DFT-PBEsol predicts that Co3 Ni1 Pd2 Pt6 (space group P-1) has an E$_f$ of -0.01 eV/atom.

DFT-r2SCAN gives Zr3GeO8 (space group I-42m) (+2% biaxial strain in the (110) plane, other dimensions held) an E$_{strain}$ of 12.48 meV atom⁻¹ and a ⟨σ$_∥$⟩ (tension positive) of 8.609 GPa.

DFT-r2SCAN gives Cu2 Hg1 Se4 Si1 (space group I-42m) an E$_f$ of -0.35 eV/atom.

DFT-PBEsol predicts that ordered MgS$_{0.2}$Se$_{0.8}$ (space group Immm) (remark: without LO-TO splitting) has a top zone-centre optical mode of 312 cm^-1.

MS1 gives Ag2SrI4 (space group C2/m) a theoretical band gap of 2.91 eV.

DFT-PBEsol predicts that Mg2 O10 Ti1 Zr3 (space group Cm) (remark: doubtful) has a m$_h$* (harmonic average over directions) of 3.701 m0.

DFT-HSE06 gives LiSiNO (space group R3m) a theoretical direct band gap of 6.306 eV.

DFT-r2SCAN predicts that CaPdAg4 (space group F-43m) (+0.5% biaxial strain in the (111) plane) (remark: without LO-TO splitting) has a top zone-centre optical mode of 253 cm^-1.